DFT results

lithium metatantalate (LiTaO3) (space group R3c, #161), isostructural with LiNbO3, stretched biaxially to equal strains in the (11-20) plane, thickness free to change
functional: r2SCAN meta-GGA
lowest phonon frequency (over a small supercell's wavevectors without the translations, negative if imaginary, at 4% biaxial strain): 3.20 THz
lowest phonon frequency (over a small supercell's wavevectors without the translations, negative if imaginary, at 6% biaxial strain): 2.71 THz